Simulation summary

With PBE0@PBE, we obtain for the (010) surface of SnGe2N4 [P21/m] (8.1 Å film) an ionization potential of 6.97 eV. Calculations on the (110) surface of zinc-blende GaBi [F-43m] (9.0 Å film) with PBEsol yield an ionization potential of 4.05 eV.